Relaxed structures from a DFT study of these cases:
- RuO4 adsorbed on a full inhibitor layer of hexafluoroacetylacetone (enol) (bound by Hhfac → C5HO2F6* + ½ H2; 2.8 per nm²) on bare TiN(100)
- the reaction [C5HF6O2]* + RuO4 → [C5HF6O2]O2RuO2* at a full inhibitor layer of hexafluoroacetylacetone (enol) (bound by Hhfac → C5HO2F6* + ½ H2; 2.8 per nm²) on bare TiN(100)
- RuO4 adsorbed on a full inhibitor layer of hexafluoroacetylacetone (enol) (bound by Hhfac → C5HO2F6* + ½ H2; 2.8 per nm²), less one molecule per cell, on bare TiN(100)

They can include metastable forms and reference structures, such as a clean host or a free molecule. Learned potentials proposed many of the starting structures, and made any amorphous part.

A slab (C25F30H5N80O14RuTi80, net moment 0.8 μB), relaxed in r2SCAN+rVV10 with the first 80 atoms held:
235
Lattice="13.3585 0 0 0 13.3585 0 0 0 27.5" pbc="T T F"
N 0 0 6
N 6.679 0 6
Ti 4.676 0.668 6
Ti 11.355 0.668 6
N 2.672 1.336 6
N 9.351 1.336 6
Ti 0.668 2.004 6
Ti 7.347 2.004 6
N 5.343 2.672 6
N 12.023 2.672 6
Ti 3.34 3.34 6
Ti 10.019 3.34 6
N 1.336 4.008 6
N 8.015 4.008 6
Ti 6.011 4.676 6
Ti 12.691 4.676 6
N 4.008 5.343 6
N 10.687 5.343 6
Ti 2.004 6.011 6
Ti 8.683 6.011 6
N 0 6.679 6
N 6.679 6.679 6
Ti 4.676 7.347 6
Ti 11.355 7.347 6
N 2.672 8.015 6
N 9.351 8.015 6
Ti 0.668 8.683 6
Ti 7.347 8.683 6
N 5.343 9.351 6
N 12.023 9.351 6
Ti 3.34 10.019 6
Ti 10.019 10.019 6
N 1.336 10.687 6
N 8.015 10.687 6
Ti 6.011 11.355 6
Ti 12.691 11.355 6
N 4.008 12.023 6
N 10.687 12.023 6
Ti 2.004 12.691 6
Ti 8.683 12.691 6
Ti 0 0 8.112
Ti 6.679 0 8.112
N 4.676 0.668 8.112
N 11.355 0.668 8.112
Ti 2.672 1.336 8.112
Ti 9.351 1.336 8.112
N 0.668 2.004 8.112
N 7.347 2.004 8.112
Ti 5.343 2.672 8.112
Ti 12.023 2.672 8.112
N 3.34 3.34 8.112
N 10.019 3.34 8.112
Ti 1.336 4.008 8.112
Ti 8.015 4.008 8.112
N 6.011 4.676 8.112
N 12.691 4.676 8.112
Ti 4.008 5.343 8.112
Ti 10.687 5.343 8.112
N 2.004 6.011 8.112
N 8.683 6.011 8.112
Ti 0 6.679 8.112
Ti 6.679 6.679 8.112
N 4.676 7.347 8.112
N 11.355 7.347 8.112
Ti 2.672 8.015 8.112
Ti 9.351 8.015 8.112
N 0.668 8.683 8.112
N 7.347 8.683 8.112
Ti 5.343 9.351 8.112
Ti 12.023 9.351 8.112
N 3.34 10.019 8.112
N 10.019 10.019 8.112
Ti 1.336 10.687 8.112
Ti 8.015 10.687 8.112
N 6.011 11.355 8.112
N 12.691 11.355 8.112
Ti 4.008 12.023 8.112
Ti 10.687 12.023 8.112
N 2.004 12.691 8.112
N 8.683 12.691 8.112
Ti 4.655 0.677 10.25
Ti 11.333 0.68 10.202
N 9.339 1.328 10.24
Ti 0.695 1.992 10.21
Ti 7.346 2.025 10.223
N 12.019 2.671 10.233
Ti 3.348 3.315 10.23
Ti 9.981 3.332 10.214
N 1.341 4.009 10.242
Ti 6.026 4.638 10.246
Ti 12.689 4.67 10.224
N 4.018 5.34 10.249
N 10.688 5.344 10.235
Ti 2.012 6.019 10.216
Ti 8.686 6.01 10.227
N 0 6.685 10.241
Ti 4.665 7.377 10.216
Ti 11.344 7.375 10.212
Ti 0.698 8.696 10.224
Ti 7.365 8.703 10.219
N 12.027 9.356 10.247
Ti 3.331 10.033 10.236
Ti 9.994 10.008 10.225
Ti 5.99 11.332 10.229
Ti 12.708 11.34 10.229
N 10.688 12.016 10.244
Ti 2.035 12.684 10.243
Ti 8.67 12.672 10.219
N 0.002 13.355 10.245
N 2.673 1.331 10.274
N 5.344 2.666 10.269
N 8.015 4.014 10.275
N 6.676 6.675 10.253
N 2.675 8.018 10.259
N 9.35 8.013 10.261
N 5.341 9.348 10.255
N 1.339 10.697 10.271
N 8.008 10.689 10.266
N 4.01 12.026 10.283
N 6.667 13.356 10.254
Ti 13.349 0.003 12.235
Ti 12.016 2.673 12.221
Ti 1.304 4.008 12.239
Ti 4.002 5.343 12.237
Ti 10.705 5.35 12.221
Ti 0.009 6.663 12.229
Ti 6.683 6.66 12.242
Ti 10.679 12.034 12.232
Ti 6.682 13.351 12.238
N 4.667 0.659 12.339
N 11.354 0.662 12.286
Ti 9.325 1.318 12.346
N 0.633 2.009 12.296
N 7.344 1.994 12.3
N 10.047 3.341 12.3
N 3.339 3.368 12.313
N 2.001 5.994 12.335
N 8.693 6.015 12.331
N 4.685 7.309 12.296
N 11.371 7.34 12.296
N 0.655 8.674 12.29
N 7.353 8.658 12.286
Ti 12.04 9.355 12.276
N 3.34 10.026 12.271
N 10.035 10.039 12.304
N 6.016 11.36 12.302
N 12.671 11.373 12.343
N 1.983 12.716 12.343
N 8.676 12.685 12.308
Ti 2.665 1.357 12.436
Ti 5.358 2.67 12.43
Ti 8.047 4.003 12.443
N 6.015 4.693 12.376
N 12.685 4.677 12.376
Ti 2.672 8.014 12.426
Ti 9.345 8.001 12.43
Ti 5.336 9.34 12.402
Ti 1.348 10.701 12.458
Ti 8.001 10.673 12.486
Ti 4.013 12.027 12.539
O 9.315 1.348 14.285
O 2.563 8.118 14.311
O 9.448 8.209 14.329
O 5.306 9.269 14.28
O 2.527 1.741 14.368
O 5.436 2.593 14.412
O 1.36 10.654 14.367
O 8.022 10.692 14.394
O 8.391 4.051 14.455
F 12.234 9.245 14.539
O 4.118 11.906 14.46
F 12.287 1.118 14.857
F 0.417 3.397 15.017
F 11.813 7.178 15.089
F 10.887 12.847 15.139
C 10.064 1.722 15.233
C 10.058 8.801 15.293
C 2.583 2.541 15.355
C 9.139 3.977 15.466
F 5.809 7.042 15.45
C 2.173 8.117 15.528
C 11.49 8.404 15.471
C 5.144 9.303 15.536
C 8.598 10.753 15.544
C 11.181 0.737 15.567
C 5.013 2.859 15.568
F 1.028 6.109 15.583
C 1.294 10.395 15.612
F 3.186 5.985 15.717
C 4.262 11.595 15.699
F 7.641 12.897 15.693
F 0.594 12.634 15.794
C 10.014 2.947 15.858
C 1.247 2.905 15.993
C 3.701 3.041 15.984
F 8.333 6.147 16.025
C 9.615 9.923 15.988
C 2.127 6.722 16.108
C 1.631 9.187 16.218
C 4.66 10.385 16.249
C 5.683 8.092 16.283
F 5.126 0.287 16.424
F 7.151 2.33 16.434
C 9.146 5.178 16.429
C 8.125 11.89 16.436
F 2.975 0.07 16.495
F 10.394 5.688 16.493
C 0.621 11.473 16.455
F 0.654 1.858 16.551
C 6.071 3.084 16.645
F 6.437 4.383 16.619
F 12.003 8.649 16.649
H 10.648 3.126 16.72
F 12.693 11.157 16.727
C 4.124 12.766 16.661
F 11.51 0.684 16.843
F 6.899 8.351 16.795
H 3.556 3.512 16.945
F 1.36 3.852 16.924
H 10.144 10.208 16.887
F 9.113 12.382 17.201
F 4.892 7.725 17.302
H 1.414 9.06 17.27
H 4.659 10.309 17.326
F 7.145 11.501 17.275
F 2.044 6.673 17.429
F 1.231 11.648 17.633
F 8.817 4.818 17.675
F 5.618 2.824 17.874
F 4.205 12.406 17.944
O 12.032 3.685 18.225
O 12.614 6.401 18.201
Ru 12.582 5 19.157
O 0.785 4.678 19.723
O 11.535 5.237 20.464

A slab (C25F30H5N80O14RuTi80, net moment 0.3 μB), relaxed in r2SCAN+rVV10 with the first 80 atoms held:
235
Lattice="13.3585 0 0 0 13.3585 0 0 0 27.5" pbc="T T F"
N 0 0 6
N 6.679 0 6
Ti 4.676 0.668 6
Ti 11.355 0.668 6
N 2.672 1.336 6
N 9.351 1.336 6
Ti 0.668 2.004 6
Ti 7.347 2.004 6
N 5.343 2.672 6
N 12.023 2.672 6
Ti 3.34 3.34 6
Ti 10.019 3.34 6
N 1.336 4.008 6
N 8.015 4.008 6
Ti 6.011 4.676 6
Ti 12.691 4.676 6
N 4.008 5.343 6
N 10.687 5.343 6
Ti 2.004 6.011 6
Ti 8.683 6.011 6
N 0 6.679 6
N 6.679 6.679 6
Ti 4.676 7.347 6
Ti 11.355 7.347 6
N 2.672 8.015 6
N 9.351 8.015 6
Ti 0.668 8.683 6
Ti 7.347 8.683 6
N 5.343 9.351 6
N 12.023 9.351 6
Ti 3.34 10.019 6
Ti 10.019 10.019 6
N 1.336 10.687 6
N 8.015 10.687 6
Ti 6.011 11.355 6
Ti 12.691 11.355 6
N 4.008 12.023 6
N 10.687 12.023 6
Ti 2.004 12.691 6
Ti 8.683 12.691 6
Ti 0 0 8.112
Ti 6.679 0 8.112
N 4.676 0.668 8.112
N 11.355 0.668 8.112
Ti 2.672 1.336 8.112
Ti 9.351 1.336 8.112
N 0.668 2.004 8.112
N 7.347 2.004 8.112
Ti 5.343 2.672 8.112
Ti 12.023 2.672 8.112
N 3.34 3.34 8.112
N 10.019 3.34 8.112
Ti 1.336 4.008 8.112
Ti 8.015 4.008 8.112
N 6.011 4.676 8.112
N 12.691 4.676 8.112
Ti 4.008 5.343 8.112
Ti 10.687 5.343 8.112
N 2.004 6.011 8.112
N 8.683 6.011 8.112
Ti 0 6.679 8.112
Ti 6.679 6.679 8.112
N 4.676 7.347 8.112
N 11.355 7.347 8.112
Ti 2.672 8.015 8.112
Ti 9.351 8.015 8.112
N 0.668 8.683 8.112
N 7.347 8.683 8.112
Ti 5.343 9.351 8.112
Ti 12.023 9.351 8.112
N 3.34 10.019 8.112
N 10.019 10.019 8.112
Ti 1.336 10.687 8.112
Ti 8.015 10.687 8.112
N 6.011 11.355 8.112
N 12.691 11.355 8.112
Ti 4.008 12.023 8.112
Ti 10.687 12.023 8.112
N 2.004 12.691 8.112
N 8.683 12.691 8.112
Ti 11.333 0.68 10.201
N 9.339 1.329 10.239
Ti 0.695 1.992 10.21
Ti 7.345 2.025 10.223
N 12.019 2.671 10.233
Ti 3.348 3.315 10.23
Ti 9.982 3.332 10.214
N 1.34 4.009 10.242
Ti 6.026 4.638 10.245
Ti 12.689 4.67 10.224
N 4.018 5.34 10.25
N 10.688 5.344 10.236
Ti 2.012 6.019 10.216
Ti 8.686 6.01 10.23
N 0.001 6.685 10.24
Ti 4.666 7.377 10.217
Ti 11.347 7.372 10.211
Ti 0.699 8.696 10.224
Ti 7.362 8.702 10.221
N 12.028 9.356 10.246
Ti 3.331 10.032 10.237
Ti 9.997 10.007 10.228
Ti 5.988 11.332 10.229
Ti 12.708 11.341 10.228
N 10.687 12.016 10.243
Ti 2.035 12.685 10.243
Ti 8.671 12.674 10.221
N 0.002 13.355 10.245
Ti 4.655 0.677 10.25
N 2.673 1.332 10.274
N 5.344 2.666 10.27
N 8.015 4.013 10.275
N 6.676 6.674 10.253
N 2.675 8.018 10.259
N 9.349 8.013 10.255
N 5.341 9.349 10.255
N 1.34 10.697 10.272
N 8.008 10.69 10.264
N 4.009 12.026 10.284
N 6.667 13.356 10.254
Ti 13.348 0.004 12.235
Ti 12.015 2.674 12.22
Ti 1.305 4.008 12.238
Ti 4.003 5.343 12.238
Ti 10.705 5.35 12.223
Ti 0.009 6.663 12.228
Ti 6.684 6.663 12.243
Ti 10.678 12.033 12.232
Ti 6.681 13.35 12.239
N 4.666 0.658 12.339
N 11.353 0.662 12.286
Ti 9.323 1.315 12.345
N 0.632 2.009 12.295
N 7.344 1.994 12.3
N 10.047 3.34 12.301
N 3.339 3.368 12.313
N 2.001 5.994 12.335
N 8.694 6.012 12.337
N 4.685 7.31 12.298
N 11.372 7.34 12.3
N 0.655 8.674 12.292
N 7.353 8.657 12.288
Ti 12.037 9.354 12.271
N 3.34 10.026 12.271
N 10.036 10.038 12.308
N 6.015 11.361 12.302
N 12.671 11.373 12.343
N 1.982 12.716 12.343
N 8.676 12.687 12.309
Ti 2.664 1.356 12.435
Ti 5.357 2.669 12.431
Ti 8.048 4.006 12.443
N 6.015 4.693 12.375
N 12.686 4.677 12.376
Ti 2.673 8.015 12.424
Ti 9.347 8.001 12.396
Ti 5.337 9.341 12.402
Ti 8.005 10.67 12.443
Ti 1.347 10.701 12.461
Ti 4.014 12.027 12.541
O 9.308 1.339 14.288
O 2.566 8.121 14.311
O 9.437 8.226 14.333
O 5.311 9.273 14.282
O 2.523 1.739 14.368
O 5.433 2.593 14.412
O 1.357 10.653 14.368
O 8.016 10.71 14.391
O 8.396 4.049 14.459
O 4.114 11.907 14.461
F 12.22 9.24 14.566
F 12.287 1.107 14.857
F 0.41 3.39 15.015
F 11.786 7.175 15.098
F 10.883 12.837 15.127
C 10.063 1.713 15.231
C 10.04 8.816 15.282
C 2.578 2.538 15.355
C 9.144 3.97 15.468
F 5.817 7.046 15.452
C 2.173 8.116 15.526
C 11.479 8.404 15.479
C 5.147 9.306 15.538
C 8.577 10.759 15.533
C 11.18 0.725 15.563
C 5.008 2.862 15.568
F 1.029 6.107 15.577
C 1.29 10.392 15.613
F 3.187 5.984 15.71
C 4.254 11.595 15.701
F 7.583 12.889 15.698
F 0.575 12.626 15.798
C 10.02 2.939 15.856
C 1.242 2.901 15.993
C 3.696 3.04 15.984
F 8.351 6.146 16.031
C 9.596 9.93 15.988
C 2.128 6.719 16.104
C 1.627 9.183 16.218
C 5.688 8.096 16.285
C 4.658 10.386 16.25
F 5.1 0.289 16.445
F 7.146 2.339 16.438
C 9.151 5.166 16.439
C 8.102 11.899 16.435
F 2.95 0.061 16.49
F 10.402 5.665 16.522
C 0.609 11.464 16.456
F 0.65 1.854 16.553
C 6.066 3.096 16.642
F 6.432 4.394 16.604
H 10.656 3.115 16.716
F 11.974 8.634 16.669
F 12.681 11.14 16.725
C 4.1 12.762 16.666
F 11.506 0.665 16.838
F 6.905 8.357 16.795
H 3.55 3.512 16.944
F 1.353 3.85 16.921
H 10.122 10.217 16.888
F 9.101 12.412 17.171
F 4.9 7.726 17.304
H 1.409 9.054 17.27
H 4.653 10.308 17.328
F 7.156 11.487 17.297
F 2.046 6.667 17.424
F 1.213 11.641 17.637
F 8.803 4.801 17.679
F 5.615 2.846 17.874
F 4.169 12.397 17.948
O 12.028 3.648 18.245
O 12.641 6.358 18.187
Ru 12.594 4.969 19.161
O 0.795 4.638 19.729
O 11.552 5.235 20.466

A slab (C25F30H5N80O14RuTi80, net moment 0.7 μB), relaxed in r2SCAN+rVV10 with the first 80 atoms held:
235
Lattice="13.3585 0 0 0 13.3585 0 0 0 27.5" pbc="T T F"
N 0 0 6
N 6.679 0 6
Ti 4.676 0.668 6
Ti 11.355 0.668 6
N 2.672 1.336 6
N 9.351 1.336 6
Ti 0.668 2.004 6
Ti 7.347 2.004 6
N 5.343 2.672 6
N 12.023 2.672 6
Ti 3.34 3.34 6
Ti 10.019 3.34 6
N 1.336 4.008 6
N 8.015 4.008 6
Ti 6.011 4.676 6
Ti 12.691 4.676 6
N 4.008 5.343 6
N 10.687 5.343 6
Ti 2.004 6.011 6
Ti 8.683 6.011 6
N 0 6.679 6
N 6.679 6.679 6
Ti 4.676 7.347 6
Ti 11.355 7.347 6
N 2.672 8.015 6
N 9.351 8.015 6
Ti 0.668 8.683 6
Ti 7.347 8.683 6
N 5.343 9.351 6
N 12.023 9.351 6
Ti 3.34 10.019 6
Ti 10.019 10.019 6
N 1.336 10.687 6
N 8.015 10.687 6
Ti 6.011 11.355 6
Ti 12.691 11.355 6
N 4.008 12.023 6
N 10.687 12.023 6
Ti 2.004 12.691 6
Ti 8.683 12.691 6
Ti 0 0 8.112
Ti 6.679 0 8.112
N 4.676 0.668 8.112
N 11.355 0.668 8.112
Ti 2.672 1.336 8.112
Ti 9.351 1.336 8.112
N 0.668 2.004 8.112
N 7.347 2.004 8.112
Ti 5.343 2.672 8.112
Ti 12.023 2.672 8.112
N 3.34 3.34 8.112
N 10.019 3.34 8.112
Ti 1.336 4.008 8.112
Ti 8.015 4.008 8.112
N 6.011 4.676 8.112
N 12.691 4.676 8.112
Ti 4.008 5.343 8.112
Ti 10.687 5.343 8.112
N 2.004 6.011 8.112
N 8.683 6.011 8.112
Ti 0 6.679 8.112
Ti 6.679 6.679 8.112
N 4.676 7.347 8.112
N 11.355 7.347 8.112
Ti 2.672 8.015 8.112
Ti 9.351 8.015 8.112
N 0.668 8.683 8.112
N 7.347 8.683 8.112
Ti 5.343 9.351 8.112
Ti 12.023 9.351 8.112
N 3.34 10.019 8.112
N 10.019 10.019 8.112
Ti 1.336 10.687 8.112
Ti 8.015 10.687 8.112
N 6.011 11.355 8.112
N 12.691 11.355 8.112
Ti 4.008 12.023 8.112
Ti 10.687 12.023 8.112
N 2.004 12.691 8.112
N 8.683 12.691 8.112
N 0 -0.001 10.247
Ti 4.668 0.682 10.233
Ti 11.331 0.71 10.21
Ti 0.667 2.028 10.216
Ti 7.357 2.021 10.24
N 12.016 2.669 10.22
Ti 3.327 3.316 10.218
N 1.336 4.006 10.217
Ti 6.027 4.634 10.219
Ti 12.678 4.66 10.248
N 4.012 5.345 10.241
N 10.685 5.344 10.227
Ti 1.967 6.001 10.203
Ti 8.71 6.008 10.221
N 0.001 6.681 10.22
Ti 11.372 7.326 10.223
Ti 4.669 7.386 10.217
Ti 0.695 8.678 10.226
Ti 7.358 8.714 10.23
Ti 3.333 10.031 10.237
Ti 9.995 10.007 10.23
Ti 5.995 11.331 10.241
Ti 12.71 11.339 10.226
Ti 2.034 12.676 10.236
Ti 8.676 12.683 10.239
N 6.674 0.001 10.257
N 2.664 1.328 10.261
N 9.342 1.337 10.273
N 5.341 2.667 10.277
Ti 10.02 3.346 10.25
N 8.021 4.012 10.268
N 6.685 6.678 10.252
N 2.678 8.013 10.253
N 9.355 8.016 10.261
N 12.025 9.347 10.253
N 5.344 9.353 10.265
N 1.339 10.686 10.273
N 8.011 10.696 10.272
N 4.013 12.025 10.275
N 10.69 12.026 10.25
Ti 6.678 0.007 12.245
Ti 4.022 5.349 12.211
N 2.045 5.997 12.243
Ti 6.683 6.682 12.232
Ti 10.678 12.024 12.236
Ti 13.356 13.337 12.229
N 11.359 0.644 12.323
N 4.671 0.666 12.31
N 0.652 1.974 12.25
N 7.329 1.999 12.343
N 10.004 3.326 12.26
N 3.33 3.352 12.279
N 6.005 4.691 12.335
N 12.684 4.692 12.252
N 8.68 6.032 12.312
N 4.696 7.315 12.312
N 11.363 7.366 12.261
N 0.669 8.677 12.285
N 7.35 8.671 12.32
Ti 12.033 9.366 12.264
N 3.342 10.023 12.284
N 10.032 10.052 12.317
N 6.019 11.367 12.312
N 1.98 12.692 12.331
N 8.684 12.701 12.341
Ti 2.661 1.311 12.397
Ti 7.994 4.002 12.43
Ti 2.706 8.006 12.404
Ti 9.351 8.044 12.403
Ti 5.343 9.346 12.432
N 12.678 11.361 12.355
Ti 9.333 1.327 12.461
Ti 5.322 2.673 12.474
Ti 1.376 3.988 12.539
Ti 1.347 10.683 12.472
Ti 8.002 10.693 12.451
Ti 4.011 12.026 12.467
Ti 12.008 2.619 12.591
Ti 10.634 5.372 12.586
Ti 0.043 6.729 12.562
Ru 12.745 4.546 14.233
O 12.013 2.702 14.346
O 1.283 3.956 14.306
O 10.845 5.245 14.314
O 0.092 6.445 14.274
O 2.623 7.923 14.32
O 9.548 8.31 14.321
O 5.259 9.332 14.342
O 2.45 1.405 14.365
O 9.396 1.369 14.433
O 5.034 2.714 14.382
O 8.198 4.07 14.364
O 1.368 10.515 14.397
O 4.132 12.045 14.414
O 7.92 10.854 14.483
F 12.288 8.96 14.588
C 10.085 8.939 15.279
C 2.289 2.1 15.4
F 0.219 1.012 15.544
C 4.516 3.102 15.488
C 8.796 4.121 15.474
F 3.12 5.723 15.536
F 8.24 6.408 15.52
C 2.193 7.886 15.508
C 9.706 1.84 15.566
F 6.009 4.853 15.568
C 5.042 9.465 15.584
C 1.217 10.135 15.604
C 8.506 10.791 15.603
C 4.313 11.797 15.644
C 11.476 8.508 15.662
F 11.647 7.228 15.8
F 5.243 0.559 15.896
F 5.357 7.167 15.913
F 12.774 11.62 15.925
C 3.263 2.903 15.996
C 9.604 10.026 15.964
C 9.487 3.099 16.09
F 10.538 13.032 16.056
C 0.99 1.865 16.21
C 1.562 8.925 16.179
C 4.519 10.562 16.238
C 5.504 3.871 16.33
C 8.671 5.416 16.294
C 2.423 6.584 16.283
F 7.528 12.822 16.333
C 5.662 8.364 16.426
F 7.004 8.474 16.394
F 0.314 3.003 16.468
C 0.57 11.197 16.475
C 10.358 0.895 16.577
F 1.387 12.25 16.551
C 4.498 13.018 16.554
F 6.508 3.057 16.703
F 1.281 5.993 16.663
F 11.954 9.112 16.745
F 9.842 5.765 16.841
C 7.95 11.625 16.757
F 3.354 0.247 16.903
H 3.025 3.364 16.943
H 10.11 10.297 16.874
F 11.537 1.349 17.01
H 9.873 3.29 17.081
H 1.31 8.774 17.218
F 7.818 5.289 17.33
H 4.532 10.531 17.316
F 6.919 10.979 17.326
F 1.247 1.352 17.423
F 4.991 4.418 17.433
F 3.112 6.815 17.416
F 9.58 0.799 17.668
F 5.288 8.393 17.706
F 0.315 10.798 17.725
F 8.838 11.801 17.738
F 5.115 12.725 17.704

A slab (C25F30H5N80O14RuTi80, net moment 1.1 μB), relaxed in r2SCAN+rVV10 with the first 80 atoms held:
235
Lattice="13.3585 0 0 0 13.3585 0 0 0 27.5" pbc="T T F"
N 0 0 6
N 6.679 0 6
Ti 4.676 0.668 6
Ti 11.355 0.668 6
N 2.672 1.336 6
N 9.351 1.336 6
Ti 0.668 2.004 6
Ti 7.347 2.004 6
N 5.343 2.672 6
N 12.023 2.672 6
Ti 3.34 3.34 6
Ti 10.019 3.34 6
N 1.336 4.008 6
N 8.015 4.008 6
Ti 6.011 4.676 6
Ti 12.691 4.676 6
N 4.008 5.343 6
N 10.687 5.343 6
Ti 2.004 6.011 6
Ti 8.683 6.011 6
N 0 6.679 6
N 6.679 6.679 6
Ti 4.676 7.347 6
Ti 11.355 7.347 6
N 2.672 8.015 6
N 9.351 8.015 6
Ti 0.668 8.683 6
Ti 7.347 8.683 6
N 5.343 9.351 6
N 12.023 9.351 6
Ti 3.34 10.019 6
Ti 10.019 10.019 6
N 1.336 10.687 6
N 8.015 10.687 6
Ti 6.011 11.355 6
Ti 12.691 11.355 6
N 4.008 12.023 6
N 10.687 12.023 6
Ti 2.004 12.691 6
Ti 8.683 12.691 6
Ti 0 0 8.112
Ti 6.679 0 8.112
N 4.676 0.668 8.112
N 11.355 0.668 8.112
Ti 2.672 1.336 8.112
Ti 9.351 1.336 8.112
N 0.668 2.004 8.112
N 7.347 2.004 8.112
Ti 5.343 2.672 8.112
Ti 12.023 2.672 8.112
N 3.34 3.34 8.112
N 10.019 3.34 8.112
Ti 1.336 4.008 8.112
Ti 8.015 4.008 8.112
N 6.011 4.676 8.112
N 12.691 4.676 8.112
Ti 4.008 5.343 8.112
Ti 10.687 5.343 8.112
N 2.004 6.011 8.112
N 8.683 6.011 8.112
Ti 0 6.679 8.112
Ti 6.679 6.679 8.112
N 4.676 7.347 8.112
N 11.355 7.347 8.112
Ti 2.672 8.015 8.112
Ti 9.351 8.015 8.112
N 0.668 8.683 8.112
N 7.347 8.683 8.112
Ti 5.343 9.351 8.112
Ti 12.023 9.351 8.112
N 3.34 10.019 8.112
N 10.019 10.019 8.112
Ti 1.336 10.687 8.112
Ti 8.015 10.687 8.112
N 6.011 11.355 8.112
N 12.691 11.355 8.112
Ti 4.008 12.023 8.112
Ti 10.687 12.023 8.112
N 2.004 12.691 8.112
N 8.683 12.691 8.112
N 0.006 0 10.242
Ti 4.65 0.677 10.247
Ti 11.336 0.684 10.199
N 9.341 1.329 10.237
Ti 0.698 1.996 10.212
Ti 7.34 2.015 10.204
N 12.019 2.674 10.234
Ti 3.348 3.317 10.227
Ti 9.983 3.343 10.226
N 1.336 4.013 10.245
Ti 6.025 4.64 10.248
Ti 12.675 4.676 10.234
N 4.017 5.343 10.249
N 10.685 5.344 10.245
Ti 2.011 6.02 10.219
Ti 8.701 6.022 10.234
N 13.353 6.687 10.245
Ti 4.661 7.383 10.218
Ti 11.329 7.364 10.226
Ti 0.702 8.694 10.222
Ti 7.375 8.694 10.228
N 12.03 9.354 10.239
Ti 3.331 10.031 10.242
Ti 9.997 9.998 10.211
Ti 5.982 11.327 10.226
Ti 12.712 11.345 10.222
N 10.69 12.015 10.233
Ti 2.038 12.685 10.243
Ti 8.671 12.669 10.208
N 6.664 13.351 10.248
N 2.673 1.334 10.275
N 5.341 2.666 10.264
N 8.014 4.013 10.265
N 6.677 6.675 10.255
N 2.674 8.018 10.267
N 9.35 8.012 10.277
N 5.343 9.347 10.263
N 1.342 10.697 10.271
N 8.005 10.686 10.257
N 4.009 12.025 10.285
Ti 13.356 0.007 12.23
Ti 12.01 2.672 12.223
Ti 1.303 4.011 12.243
Ti 4.008 5.343 12.239
Ti 0.002 6.667 12.229
Ti 6.697 6.664 12.239
Ti 10.688 12.043 12.211
Ti 6.68 13.351 12.229
N 4.666 0.659 12.338
N 11.358 0.662 12.28
Ti 9.324 1.308 12.329
N 0.637 2.012 12.304
N 7.338 1.977 12.269
N 10.047 3.325 12.306
N 3.342 3.374 12.308
Ti 10.682 5.356 12.278
N 1.995 5.996 12.336
N 8.681 6.021 12.339
N 4.686 7.313 12.303
N 11.364 7.353 12.314
N 0.652 8.678 12.296
N 7.364 8.651 12.301
Ti 12.042 9.363 12.254
N 3.34 10.026 12.282
N 10.046 10.033 12.281
N 6.015 11.359 12.302
N 12.674 11.378 12.335
N 1.986 12.722 12.341
N 8.676 12.683 12.276
Ti 2.671 1.368 12.444
Ti 5.354 2.665 12.426
Ti 8.01 3.967 12.391
N 6.01 4.694 12.375
N 12.685 4.678 12.376
Ti 2.661 8.011 12.448
Ti 5.327 9.339 12.425
Ti 8.004 10.677 12.439
Ti 1.349 10.703 12.459
Ti 9.381 8.043 12.582
Ti 4.014 12.035 12.558
O 9.323 1.067 14.302
O 2.54 8.084 14.338
O 5.293 9.302 14.297
O 8.141 10.693 14.318
O 2.597 1.799 14.374
O 5.499 2.595 14.407
O 8.313 3.625 14.353
O 9.536 8.258 14.425
O 1.369 10.675 14.358
F 12.17 9.394 14.549
O 4.114 11.958 14.476
F 10.474 5.501 14.614
F 12.324 1.176 14.846
F 0.539 3.548 14.996
F 11.133 12.738 15.022
F 12.035 7.302 15.112
C 10.055 1.484 15.238
C 9.176 3.719 15.263
C 2.67 2.611 15.351
C 11.275 0.624 15.528
F 8.502 5.945 15.487
C 11.638 8.504 15.503
C 8.562 10.8 15.51
F 7.159 12.659 15.533
C 5.104 2.891 15.568
C 9.526 5.138 15.607
F 2.754 5.858 15.566
C 2.227 8.161 15.574
C 10.094 8.699 15.58
C 5.158 9.365 15.563
C 1.357 10.456 15.615
H 10.66 10.786 15.57
F 5.235 7.008 15.687
C 4.261 11.657 15.72
C 9.978 2.728 15.828
F 0.642 12.69 15.754
C 1.334 2.988 15.976
C 3.793 3.109 15.979
C 9.845 10.18 15.979
F 7.036 8.098 16.158
C 1.731 9.273 16.239
C 2.204 6.831 16.313
C 5.696 8.141 16.275
C 4.701 10.459 16.27
C 7.972 11.935 16.323
C 0.685 11.543 16.444
F 2.937 0.126 16.471
F 0.691 1.933 16.463
F 7.146 2.121 16.48
F 0.922 6.472 16.546
F 5.075 0.347 16.562
H 10.658 2.993 16.624
F 6.743 4.255 16.617
F 12.229 8.773 16.648
C 6.18 3.026 16.651
O 9.679 7.9 16.66
F 12.762 11.234 16.738
C 4.07 12.813 16.696
F 11.608 0.539 16.801
F 10.138 5.294 16.765
F 8.926 12.775 16.786
H 3.649 3.594 16.932
F 1.424 3.883 16.956
H 1.571 9.191 17.306
H 4.716 10.388 17.346
O 9.936 10.298 17.389
F 7.267 11.533 17.388
F 2.826 6.859 17.495
F 5.384 8.096 17.566
F 1.299 11.746 17.615
F 5.677 2.868 17.88
F 4.066 12.417 17.973
Ru 9.553 8.724 18.37
O 7.97 8.772 18.94
O 10.854 8.276 19.34
